DFT results

An O atom (bonded to 1 In and 2 Ga; 3.52 Å from the defect) at an O vacancy holding one H (charge -1; as H on metal; the missing O was bonded to 2 In and 1 Zn; nearest metals Zn at 1.4 Å, Ga at 1.5 Å, In at 2.4 Å, Zn at 2.9 Å and Zn at 3.5 Å) in amorphous InGaZnO4 (cooled at 3 K/ps) was studied in LAK on r2SCAN geometries (remark: such values missed their lab check; a learned potential made the glass; metals trap two of the electrons, and in HSE06 such forms are almost never as stable as charge +1), where its ¹⁷O QCC (C_Q) equals 5.48 MHz.